DFT results

Ba2Ge3 (space group Cmcm) by DFT-r2SCAN => Re(ε) at 633 nm 4.6, imaginary relative permittivity (2nk) at 633 nm 9.9
AgAuGaSc (space group F-43m) by DFT-r2SCAN => Re(ε) at 633 nm -15, imaginary relative permittivity (2nk) at 633 nm 19
H2Na2Pd (space group I4/mmm) by DFT-r2SCAN => Re(ε) at 633 nm -5.0, imaginary relative permittivity (2nk) at 633 nm 10
SrMg9Ga3 (space group C2/m) by DFT-r2SCAN => Re(ε) at 633 nm -22, imaginary relative permittivity (2nk) at 633 nm 20
Ca2Ni3CuSb4 (space group P-4m2) by DFT-r2SCAN => Re(ε) at 633 nm -0.49, imaginary relative permittivity (2nk) at 633 nm 7.2
InLa2Ni4P3 (space group P-4m2) by DFT-r2SCAN => Re(ε) at 633 nm 5.3, imaginary relative permittivity (2nk) at 633 nm 15
AuGaMg2Sr (space group I4mm) by DFT-r2SCAN => Re(ε) at 633 nm -13, imaginary relative permittivity (2nk) at 633 nm 17
ordered Ba1.5Sr1.5Au2 (space group Amm2) by DFT-r2SCAN => Re(ε) at 633 nm -7.9, imaginary relative permittivity (2nk) at 633 nm 9.9